AsSb (space group P21/m) | rev-vdW-DF2 | formation energy: 0.10 eV/atom
FeCu2Ga (space group P4/mmm), on the lattice of FeNi2Ga | r2SCAN meta-GGA | theoretical band gap: 0.00 eV
Nb<sub>5</sub>Ru (space group #65), shear strain of +1.5% between the [001] and [100] directions | SevenNet-l3i5 (machine-learned potential) | energy relative to the unstrained cell: 0.266 meV/atom | shear stress: 0.322 GPa
CoHgF<sub>2</sub> (space group #166), all spins aligned parallel | AM05 | volume: 14.2 Å³/atom
SmCuO2 (space group R-3m) | MACE-MPA-0 (machine-learned potential) | formation energy: -2.44 eV/atom
MoPt12 (space group Im-3) | EAM (force field) | shear modulus (Hill average): 48.96 GPa | Young's modulus (Hill average): 136.9 GPa | elastic constant C11: 307.1 GPa | elastic constant C12: 182.3 GPa | elastic constant C44: 41.61 GPa | Poisson's ratio (Hill average): 0.398
V<sub>2</sub>Se (space group #129), +0.8% [001] uniaxial strain | r2SCAN+D3(BJ) | volume: 15.6 Å³/atom
IrCo<sub>5</sub> (space group #189) | DFT (PBEsol) | net magnetic moment: 1.32 μB/atom
Y6SiC2I6 (space group C2/m) | SevenNet-l3i5+D3(BJ) (machine-learned potential) | volume: 27.7 Å³/atom
CoNi<sub>3</sub>Cu<sub>4</sub> (space group #115) | PET-OMat-S (machine-learned potential) (remark: without LO-TO splitting) | highest zone-center phonon frequency: 275 cm-1
Hf3RuC2N2 (space group R-3m) | DFT (PBEsol) | volume: 11.1 Å³/atom
CoCu<sub>7</sub> (space group #225) | rVV10 (remark: not the ground state) | density of states within about 0.2 eV of the Fermi level: 0.567 states/eV per atom | spin polarisation near the Fermi level: -44.07 % | largest spin moment on one atom: 1.256 μB
Ag8Ni (space group I4/mmm) | HSE12 | volume: 16.9 Å³/atom
Mg2HfBiO6 (space group R3), +2.4% biaxial strain in the (0001) plane | PET-MAD-S 1.6 (machine-learned potential) | volume: 12.3 Å³/atom
Nb4O5 (space group P42/nmc), +2.4% biaxial strain in the (100) plane | DFT (PBEsol) (remark: doubtful: two programs disagree under PBEsol) | energy relative to the unstrained cell: 15.94 meV/atom
Mg2HfTiN4 (space group P-1), P-1 order | PET-OMAD-S (machine-learned potential) | volume: 10.4 Å³/atom
Ca<sub>2</sub>CoTeO<sub>6</sub> (space group #14), FM spin arrangement | N12 | net magnetic moment: 0.30 μB/atom
TiSn<sub>3</sub>S<sub>8</sub> (space group #166), -2% equibiaxial strain in (11-20) | MACE-MPA-0 (machine-learned potential) | energy relative to the unstrained cell: 5.916 meV/atom | mean in-plane stress, positive in tension: -2.124 GPa
C2Mn2Y (space group I4/mmm, #139), ISPIN = 1 | r2SCAN meta-GGA | volume: 11.5 Å³/atom
RuTi<sub>4</sub>Al<sub>5</sub> (space group #123) | DFT-LDA | density of states within about 0.2 eV of the Fermi level: 0.851 states/eV per atom
V3Cr5 (space group P4/mmm), +2% biaxial strain in the (110) plane | DFT-LDA | density of states within about 0.2 eV of the Fermi level: 0.623 states/eV per atom
TiRu<sub>3</sub> (space group #44) | RPA@r2SCAN | formation energy: -0.21 eV/atom
In<sub>3</sub>BAs<sub>4</sub> (space group #8) | r2SCAN meta-GGA | mean distance to the nearest neighbour: 2.365 Å | lattice constant a: 13.55 Å | lattice constant b: 4.070 Å | lattice constant c: 7.146 Å | β of the conventional cell: 98.94 ° | mean distance from the In site to its 4 nearest neighbours: 2.623 Å
Pt<sub>8</sub>Ge (space group #139) | DFT (PBEsol) | density of states within about 0.2 eV of the Fermi level: 1.021 states/eV per atom
KTlBr2 (space group R-3m) | r2SCAN meta-GGA | hole mass (harmonic mean over directions): 1.096 m_e | shear modulus (Hill average): 7.58 GPa | Young's modulus (Hill average): 19.91 GPa | elastic constant C11: 27.18 GPa | elastic constant C12: 10.24 GPa
Mo<sub>2</sub>Al<sub>3</sub> (space group #139), +1.2% equibiaxial strain in (001) | PET-MAD-S 1.6 (machine-learned potential) | volume: 15.7 Å³/atom
Hg4ZnBeS2Se4 (space group Cm) | PET-OMat-S (machine-learned potential) | volume: 25.4 Å³/atom
MgScIr4 (space group F-43m), +1% uniaxial strain along [111] | HSE12s+SOC | density of states within about 0.2 eV of the Fermi level: 0.703 states/eV per atom
SrPtSn<sub>2</sub> (space group #63) | DFT (PBEsol) | formation energy: -0.77 eV/atom
Hf<sub>3</sub>NiC (space group #63) | r2SCAN meta-GGA | elastic Debye temperature: 352.5 K
Hf<sub>2</sub>N<sub>2</sub>Se (space group #194) | MS0 | theoretical band gap: 0.90 eV
PtTl<sub>2</sub>F<sub>6</sub> (space group #164) | PET-MAD-S 1.6 (machine-learned potential) | shear modulus (Hill average): 13.62 GPa | Young's modulus (Hill average): 35.68 GPa | elastic constant C11: 58.61 GPa | elastic constant C12: 26.51 GPa | elastic constant C13: 19.12 GPa | elastic constant C33: 41.52 GPa